cubic lanthanum oxide, interstitial Au (Au_i); r2SCAN (remark: the guest may have taken a host atom's site); gold Bader net charge at a total defect charge of -1: -0.66 e